We ran PET-OMat-S (machine-learned potential) on Cd_Hf in AlB2-type hafnium diboride (1 out of 8) and found that its substitution energy is 5.69 eV.

We ran PBEsol on Zr_Hf in Al3Pd4Hf (R-3m) (1 out of 4) and found that its substitution energy is 0.04 eV.

We ran GAM on Pd_Ag (site 1 of 5) in CuAg12Au3 (P4/mmm) (1 out of 24) and found that its substitution energy is -0.32 eV.

When Ru_Fe in epsilon-elemental iron (1 out of 36) is calculated with r²SCAN (remark: doubtful: it includes the strain energy of another functional's geometry), the substitution energy is -3.59 eV.

When S_O (site 2 of 5) in monoclinic lutetium(III) oxide (C2/m) (1 out of 18) is calculated with mBEEF (remark: doubtful: it includes the strain energy of another functional's geometry), the substitution energy is 4.23 eV.

When La_Y in Mn2YPN (Cmcm) (1 out of 6) is calculated with HSE06 (remark: doubtful: it includes the strain energy of another functional's geometry), the substitution energy is -0.03 eV.

When As_Te (site 2 of 2) in Mo2SSe2Te (Cm) (1 out of 4) is calculated with rVV10, the substitution energy is 0.62 eV.

We ran r2SCAN+SOC on Nb_Zr (14-fold site) in Bi2RuZr6 (P31m) (1 out of 18) (remark: doubtful: it includes the strain energy of another functional's geometry) and found that its substitution energy is 0.57 eV.

When Br_Te (4-fold site) in TiZrTe3 (P-1) (1 out of 18) is calculated with PBEsol, the substitution energy is -0.21 eV.

We ran r²SCAN on Pb substituting for Ga in HfZn3Ga3 (R-3m) (1 in 12) and found that its substitution energy is 0.96 eV.

When Na_Li in TlLiCs2Cl6 (Fm-3m) (1 out of 4) is calculated with PBEsol, the substitution energy is 0.10 eV.

We ran HSE06 on P_B in Pd6La2B (R-3m) (1 out of 4) and found that its substitution energy is -1.43 eV.

We ran PBEsol on O_C in ZrHfC (P3m1) (1 out of 9) and found that its substitution energy is -3.44 eV.

We ran r2SCAN+D3(BJ) on Zn_Al (4-fold site) in Al2CaSiO6 (Cc) (1 out of 8) (remark: doubtful: it includes the strain energy of another functional's geometry) and found that its substitution energy is 6.80 eV.

We ran HSE06 on In_Pb in PbS (lead sulphide) (P63/mmc) (1 out of 18) (remark: doubtful: it includes the strain energy of another functional's geometry) and found that its substitution energy is 0.51 eV.

When Cl_O (next to 1 W) in h-tungstic oxide (P63/mcm) (1 out of 18) is calculated with PBEsol (remark: doubtful), the substitution energy is 1.76 eV.